DFT results

[rev-vdW-DF2 on r2SCAN+rVV10 geometries] a-SiO2 (normal density, bond-switching model), one NH3 molecule, at the migration bottleneck of one glass model, inside a ring with 9 Si and 9 O members, centred 2.46 Å from the nearest atom before gas insertion, tightest contact 2.33 Å from guest H to host O (remark: not checked against measurements; the glass is a bond-switching model): barrier to permeation (highest point of the easiest path through the glass, relative to the free gas) = 0.18 eV, barrier to diffusion (highest point of the easiest path through the glass, relative to the lowest site) = 0.79 eV